| formula | case | theory | result |
|---|---|---|---|
| B2PN | sheet | WC | EA 3.2 eV |
| ordered ReO3-type FeZrF6 | on the lattice of MnZrF6 | PBEsol | density of states within about 0.2 eV of the Fermi energy 0.846 states/eV per atom; spin polarisation near the Fermi level -100 %; maximum site-projected spin moment 3.698 μB |